{"formula": "monoclinic InAl3N2As2", "sg": "Cm, monoclinic", "xc": "MACE-MPA-0 (machine-learned potential)", "remark": "doubtful: it relaxed to a cell whose proportions differ from the given one's by over 8%", "Debye temperature from elastic constants [K]": 337.8}
{"formula": "monoclinic ZrTa2W8", "sg": "C2/m, monoclinic", "xc": "r²SCAN", "Debye temperature from elastic constants [K]": 319.2}